Computed values

Crystal  Space group  Case  Theory  Remark  Result
Ti₃GeO₈  Cmmm, orthorhombic  -  r2SCAN  -  atomic volume 10.1 Å^3/atom
Nb₂SiTe₄  P1̄, triclinic  -  r²SCAN+rVV10  -  atomic volume 25.9 Å^3/atom
Bi₂NiO₆  P4₂/mnm, tetragonal  temperature: 300, mass of: Bi, mass: 96.0  Boltzmann equation in the hybrid HSE06, with Bi's mass set to 96  without scattering by spins  average κL at room temperature (HSE06 BTE, one element's mass modified) 15.39 W m-1 K-1; lattice thermal conductivity along the most conductive direction at room temperature from the Boltzmann transport equation (HSE06, atomic mass of one element changed) 17.25 W m-1 K-1; lattice thermal conductivity along the least conductive direction at room temperature (BTE, HSE06, atomic mass of one element changed) 14.46 W m-1 K-1; phonon thermal conductivity anisotropy (highest/lowest direction) at room temperature from the Boltzmann equation in HSE06, with mass substitution on one element 1.19; directionally averaged lattice thermal conductivity of the isotopically pure crystal at room temperature from the Boltzmann transport equation using HSE06, with an altered atomic mass for one element 15.50 W m-1 K-1; κ_lat(300 K) along the a axis from the BTE with HSE06 force constants and mass substitution on one element 14.46 W m-1 K-1
Sr₃Ru₂O₉  P1̄, triclinic  -  r2SCAN  -  calculated Kane energy parameter of the lowest vertical band-to-band transition 0.00 eV
MgSi23  Pm-3n  temperature: 1200  PET-MAD corrected by r²SCAN, by classical dynamics at 300 K  -  linear thermal expansion coefficient at room temperature from molecular dynamics with a DFT-corrected potential 5.5 ppm/°C
Cu4TeS3  Pmn21  -  Boltzmann equation in r²SCAN  without scattering by electrons; metallic, and in good metals electrons carry most of the heat; the lattice part leaves out scattering by electrons, so may be too high  κL anisotropy (max/min) at room temperature from the r²SCAN phonon BTE 2.06; minimum over directions of the lattice thermal conductivity κl at room temperature from r2SCAN Boltzmann transport 2.88 W m-1 K-1; BTE-calculated mean phonon thermal conductivity κph at room temperature using the r²SCAN functional 4.03 W m-1 K-1
Ca₂CoIn₈ (111) surface  P4/mmm, tetragonal  -  r2SCAN  perhaps lowered by a distortion  specific surface energy 0.76 J/m²
ScZrOsIr  F4̄3m, cubic  -  r2SCAN  -  magnetization M 0.00 Bohr magnetons per atom